r²SCAN+rVV10 predicts that As₃SnTe₄Y₈ (space group R-3m, no. 166) has a CIE L* of 60, a CIE 1976 a* coordinate of 3, a CIELAB b* of -6 and a chroma C* of 7.
r2SCAN meta-GGA predicts that Ho5NiPb3 (space group P63/mcm) has a CIE L* of 74, a CIE 1976 a* coordinate of 4, a CIELAB b* of -5 and a chroma C* of 6.
r2SCAN meta-GGA gives La₂NiRh (space group P2₁/m, no. 11) a CIE L* of 81, a CIE 1976 a* coordinate of 1, a CIELAB b* of 4 and a chroma C* of 4.
r2SCAN meta-GGA gives AlCaLa (space group R-3m, no. 166) a CIE L* of 83, a CIE 1976 a* coordinate of -3, a CIELAB b* of 3 and a chroma C* of 5.
r2SCAN meta-GGA gives Al₂Pd₅Pt (space group Pbam, no. 55) a CIE L* of 84, a CIE 1976 a* coordinate of -4, a CIELAB b* of 4 and a chroma C* of 5.
r2SCAN meta-GGA gives Mg₄RhZn₃ (space group P4/mmm, no. 123) a CIE L* of 89, a CIE 1976 a* coordinate of 4, a CIELAB b* of 2 and a chroma C* of 5.
r2SCAN meta-GGA gives Ni₂ScZn₂ (space group C2/m, no. 12) a CIE L* of 78, a CIE 1976 a* coordinate of 0.00, a CIELAB b* of 3 and a chroma C* of 3.
r2SCAN meta-GGA gives Cu₄IrLa (space group Cmmm, no. 65) a CIE L* of 85, a CIE 1976 a* coordinate of -2, a CIELAB b* of 6 and a chroma C* of 6.
r2SCAN meta-GGA predicts that Zr4Zn3 (space group I4/mmm) has a CIE L* of 80, a CIE 1976 a* coordinate of -1, a CIELAB b* of 2 and a chroma C* of 2.
r2SCAN meta-GGA gives Y2PdPt (space group P21/m) a CIE L* of 74, a CIE 1976 a* coordinate of 0.00, a CIELAB b* of 1 and a chroma C* of 1.
r2SCAN meta-GGA gives Ir₆WZr (space group P-6m2, no. 187) a CIE L* of 81, a CIE 1976 a* coordinate of 0.00, a CIELAB b* of -2 and a chroma C* of 2.
r2SCAN meta-GGA predicts that PdAu6Al2 (space group C2/m) has a CIE L* of 83, a CIE 1976 a* coordinate of 3, a CIELAB b* of 8 and a chroma C* of 9.
r2SCAN meta-GGA gives Ca₃Ga₈Pt₃ (space group Immm, no. 71) a CIE L* of 80, a CIE 1976 a* coordinate of -1, a CIELAB b* of 2 and a chroma C* of 2.
r2SCAN meta-GGA gives AlAu₂ (space group Pnma, no. 62) a CIE L* of 89, a CIE 1976 a* coordinate of -1, a CIELAB b* of 0.00 and a chroma C* of 1.
r2SCAN meta-GGA predicts that Au₃Bi (space group P6₃/mmc, no. 194) has a CIE L* of 84, a CIE 1976 a* coordinate of 1, a CIELAB b* of 4 and a chroma C* of 4.
r2SCAN meta-GGA predicts that RhRuTiZn (space group P4mm, no. 99) has a CIE L* of 78, a CIE 1976 a* coordinate of 1, a CIELAB b* of -2 and a chroma C* of 2.
r2SCAN meta-GGA gives Al₁₂PdY₄ (space group Im-3m, no. 229) a CIE L* of 81, a CIE 1976 a* coordinate of 0.00, a CIELAB b* of 0.00 and a chroma C* of 0.00.
r2SCAN meta-GGA predicts that AlIr₂Mg₃Y₃ (space group P-62m, no. 189) has a CIE L* of 81, a CIE 1976 a* coordinate of 2, a CIELAB b* of 0.00 and a chroma C* of 2.
r²SCAN+rVV10 gives GaGe₃Se₄Y₈ (space group R-3m, no. 166) a CIE L* of 65, a CIE 1976 a* coordinate of 1, a CIELAB b* of 2 and a chroma C* of 2.
r2SCAN meta-GGA predicts that IrGa3 (space group Imm2) has a CIE L* of 78, a CIE 1976 a* coordinate of -1, a CIELAB b* of 0.00 and a chroma C* of 1.
r2SCAN meta-GGA predicts that Ni₆SnZn₅ (space group Cmmm, no. 65) has a CIE L* of 77, a CIE 1976 a* coordinate of 3, a CIELAB b* of 16 and a chroma C* of 17.
r2SCAN meta-GGA predicts that Al₃Ge₄Ho₂ (space group Cmce, no. 64) has a CIE L* of 83, a CIE 1976 a* coordinate of 0.00, a CIELAB b* of 1 and a chroma C* of 1.
r2SCAN meta-GGA gives In₄IrLa (space group Pmma, no. 51) a CIE L* of 82, a CIE 1976 a* coordinate of -3, a CIELAB b* of 7 and a chroma C* of 8.
r2SCAN meta-GGA predicts that Ga₃In₄Sr (space group P4/mmm, no. 123) has a CIE L* of 85, a CIE 1976 a* coordinate of -1, a CIELAB b* of -3 and a chroma C* of 3.
r2SCAN meta-GGA gives Ca2Cu3AlSi4 (space group P-4m2) a CIE L* of 74, a CIE 1976 a* coordinate of -1, a CIELAB b* of 0.00 and a chroma C* of 1.
r2SCAN meta-GGA gives BaGaIn (space group P4/nmm, no. 129) a CIE L* of 84, a CIE 1976 a* coordinate of -1, a CIELAB b* of 5 and a chroma C* of 5.
r2SCAN meta-GGA predicts that AuLa₃Rh₈ (space group R-3m, no. 166) has a CIE L* of 83, a CIE 1976 a* coordinate of 2, a CIELAB b* of 4 and a chroma C* of 5.
r2SCAN meta-GGA gives Al₃B₁₀Mg₂ (space group P6/mmm, no. 191) a CIE L* of 71, a CIE 1976 a* coordinate of -2, a CIELAB b* of -1 and a chroma C* of 3.
r2SCAN meta-GGA gives Cu₂Ga₄NiY (space group R-3m, no. 166) a CIE L* of 77, a CIE 1976 a* coordinate of -3, a CIELAB b* of -2 and a chroma C* of 3.
r2SCAN meta-GGA gives Hf₄N₅Sc (space group I4/m, no. 87) a CIE L* of 97, a CIE 1976 a* coordinate of -3, a CIELAB b* of 10 and a chroma C* of 11.
r2SCAN meta-GGA gives Cu₄Ga₂Sr₃ (space group C2/m, no. 12) a CIE L* of 83, a CIE 1976 a* coordinate of -2, a CIELAB b* of 5 and a chroma C* of 6.
r2SCAN meta-GGA gives Ga₃Ir₄Y₂Zn (space group P-4m2, no. 115) a CIE L* of 79, a CIE 1976 a* coordinate of 2, a CIELAB b* of -1 and a chroma C* of 2.